DFT-r2SCAN gives orthorhombic SrInNiO4 (Pnma, orthorhombic) a largest local spin magnetic moment μ_spin of 1.930 μB.
vdW-DF-cx gives triclinic Na4CuPdF8 (P-1, triclinic) a largest local spin magnetic moment μ_spin of 0.675 μB.
LAK predicts that rhombohedral Cr3MnSi4 (R3, rhombohedral) (-1.6% biaxial strain in the (0001) plane) (remark: doubtful) has a largest local spin magnetic moment μ_spin of 2.070 μB.
DFT-PBE predicts that monoclinic MnFeP8 (Cc, monoclinic) has a largest local spin magnetic moment μ_spin of 0.820 μB.
DFT-r2SCAN predicts that tetragonal Na2CaV2O7 (I4/mmm, tetragonal) has a largest local spin magnetic moment μ_spin of 0.000 μB.
DFT-HSE06 gives cubic Zn4VN4 (P-43m, cubic) (at 10 GPa) a largest local spin magnetic moment μ_spin of 1.135 μB.
DFT-r2SCAN predicts that monoclinic Ti2NbVO8 (Cm, monoclinic) (+2% biaxial strain in the (001) plane) has a largest local spin magnetic moment μ_spin of 1.559 μB.
PBE+U gives SnB2CrO6 (P-1) a largest local spin magnetic moment μ_spin of 3.010 μB.
DFT-r2SCAN predicts that orthorhombic FeCr2PtO6 (Cmmm, orthorhombic) has a largest local spin magnetic moment μ_spin of 4.110 μB.
PBE+U predicts that Na2GdAgI6 (R3) has a largest local spin magnetic moment μ_spin of 6.870 μB.
DFT-r2SCAN gives orthorhombic RbMgFeF6 (Imma, orthorhombic) a largest local spin magnetic moment μ_spin of 4.280 μB.
vdW-DF-C09 predicts that triclinic H12CuSnN2O6 (P-1, triclinic) has a largest local spin magnetic moment μ_spin of 0.562 μB.